Calculated properties

With DFT (r2SCAN), we obtain for a Zn atom (bonded to 4 O; to 5 O without the defect; 3.69 Å from the defect) at an O vacancy with one H 2.1 Å away (charge +1; as H on metal; the missing O was bonded to 3 Ga; the metals nearest to the vacant site are Ga at 1.9 Å, Ga at 2.2 Å, Ga at 2.4 Å, Zn at 2.6 Å and Zn at 2.7 Å) in amorphous Ga-Zn-O with Ga:Zn = 1:2 (remark: not checked against measurements; a learned potential made the glass; without the cell's charged background, about 0.2 eV higher per unit of positive charge; with the core hole its sign may differ) an initial-state Zn 1s binding energy relative to the average for zinc in the defect-free film of -0.19 eV and an initial-state Zn 1s core-level binding energy shift relative to the same atom in the defect-free structure of -0.07 eV. With DFT (r2SCAN), we obtain for a Zn atom (bonded to 5 O; 3.54 Å from the defect) at interstitial H (charge +1; as a hydroxyl; nearest metals Zn at 2.4 Å, Zn at 2.5 Å, Zn at 2.5 Å, Zn at 2.6 Å and Zn at 2.8 Å) in amorphous Ga-Zn oxide (Ga:Zn = 1:5) (remark: not checked against measurements; a learned potential made the glass; includes a lasting rearrangement of the glass; without the cell's charged background, about 0.2 eV higher per unit of positive charge; with the core hole its sign may differ) an initial-state Zn 1s binding energy relative to the average for zinc in the defect-free film of 0.16 eV and an initial-state Zn 1s core-level binding energy shift relative to the same atom in the defect-free structure of -0.01 eV.